{"compound": "Pd at the Mo(110)/TiN(111) coincidence interface with N-terminated TiN", "system": "one solute atom per 0.98 nm², matched at 14:13 surface cells, rotated by 0.8°, TiN strained by 0.2% and -2.7%", "method": "r²SCAN", "remark": "not checked against measurements; an idealized interface, with no sites tried inside the TiN; the fracture surfaces are metastable", "surface segregation energy, substitutional solute in bulk Mo to the TiN fracture surface, negative if bound [eV]": -0.01}